1. bare W(110) versus amorphous Si3N4 with surface densities of 4.3 nm⁻² NH2 and 4.3 nm⁻² NH, initial uptake of SiH2I2 after the inhibitor (dimethylamino)trimethylsilane (100 Pa; a layer with a one-molecule gap in each cell wherever it stays), precursor partial pressure 10 Pa: transition-state theory on r2SCAN+rVV10 (no better than guessing on published processes) (remark: this method missed its lab check on sticking probabilities; first steps on ideal surfaces, not a film's selectivity; one patch of a glass that a learned potential made; the slab has a lower form; this approach missed its lab check on selectivity; uptake on W(110) may be too high) log10[uptake rate on W(110) / uptake rate on Si3N4] at 250 °C 1.6, log10[uptake rate on W(110) / uptake rate on Si3N4] at 400 °C 2.5, log10[uptake rate on W(110) / uptake rate on Si3N4] at 550 °C 3.1